Sr3CaMn2O8 (P4mm) | r2SCAN+U shifted to the HSE06 gap | refractive index at 589 nm (across c) 2.37 | refractive index at 589 nm (along c) 2.33
CsSrBrCl2 (P4/mmm) | r2SCAN+rVV10 shifted to the HSE06 gap | refractive index at 589 nm (across c) 1.65 | refractive index at 589 nm (along c) 1.66
tetragonal MnHfSnO6 (#102) | r2SCAN+U shifted to the HSE06 gap | refractive index at 589 nm (across c) 2.28 | refractive index at 589 nm (along c) 2.40
tetragonal CmOAt (#129) | r2SCAN+rVV10 shifted to the HSE06 gap | refractive index at 589 nm (across c) 2.51 | refractive index at 589 nm (along c) 2.35
monoclinic (H3O)Nd(SO4)2 (#14) | r2SCAN+rVV10 shifted to the HSE06 gap | refractive index at 589 nm (at 42° from a) 1.67 | refractive index at 589 nm (along b) 1.68 | refractive index at 589 nm (at 43° from c) 1.69
monoclinic Cs2Ag2USe4 (#12) | r2SCAN+rVV10 shifted to the HSE06 gap | refractive index at 589 nm (nearly perpendicular to the ab plane) 2.37 | refractive index at 589 nm (along b) 2.63 | refractive index at 589 nm (at 9° from a) 2.64
monoclinic aluminum tribromide (AlBr3) (#12) | r2SCAN+rVV10 shifted to the HSE06 gap | refractive index at 589 nm (perpendicular to the ab plane) 1.95 | refractive index at 589 nm (along a) 2.00 | refractive index at 589 nm (along b) 2.00
orthorhombic Ca2CoF7 (#62) | r2SCAN+U shifted to the HSE06 gap | refractive index at 589 nm (along a) 1.55 | refractive index at 589 nm (along b) 1.50 | refractive index at 589 nm (along c) 1.53
monoclinic K2Y2TiS6 (#12) | r2SCAN+rVV10 shifted to the HSE06 gap | refractive index at 589 nm (perpendicular to the ab plane) 2.34 | refractive index at 589 nm (along a) 2.71 | refractive index at 589 nm (along b) 2.74
CaSc2SiN4 (Cmcm) | r2SCAN shifted to the HSE06 gap | refractive index at 589 nm (along a) 2.61 | refractive index at 589 nm (along b) 2.62 | refractive index at 589 nm (along c) 2.46
hexagonal potassium hexafluorochromate(IV) | r2SCAN+U shifted to the HSE06 gap | refractive index at 589 nm (across c) 1.55 | refractive index at 589 nm (along c) 1.54
LiCaUN3 (P21/m) | r2SCAN shifted to the HSE06 gap with spin–orbit coupling | refractive index at 589 nm (at 31° from c) 2.38 | refractive index at 589 nm (at 43° from a) 2.67 | refractive index at 589 nm (along b) 2.89